Ag4GeS6Si (Cm, No. 8), at 4 GPa; DFT (PBEsol); orientationally averaged effective hole mass (harmonic average) 0.869 m_e